[DFT-PBE] Ti3TaSi4 [Pmmm, no. 47]: formation energy = -0.45 eV/atom
[SevenNet-l3i5 (machine-learned potential)] Hf2CaSrO6 [Imm2, no. 44]: formation energy = -3.39 eV/atom
[DFT-PBE] AlGaIn2P4 [P-42m, no. 111]: formation energy = -0.36 eV/atom
[DFT (LDA)] Ir2RuWO8 [Cmmm, no. 65] (remark: doubtful: it includes the strain energy of another functional's geometry): formation energy = -1.53 eV/atom
[MACE-MPA-0 (machine-learned potential)] Mn4Cu4PAs3 [Amm2, no. 38] (remark: not the ground state): formation energy = -0.09 eV/atom
[SevenNet-0 (machine-learned potential)] δ-TiH2: formation energy = -0.53 eV/atom [observed: formation enthalpy -144 kJ/mol (cubic, 298 K)]
[PET-OMat-S (machine-learned potential)] AlCuPt [F-43m, no. 216]: formation energy = -0.29 eV/atom
[AM05] In4PAs3 [Cm, no. 8] (remark: doubtful: it includes the strain energy of another functional's geometry): formation energy = -0.20 eV/atom